Formula, System, Functional, Ta off-site displacement Δr [angstrom]
germanium, "substitutional Ta, charge state -1, 2 unpaired electrons", r2SCAN, 0.00
gallium phosphide, "Ta-on-Ga substitution, neutral defect with 2 unpaired electrons", r2SCAN, 0.00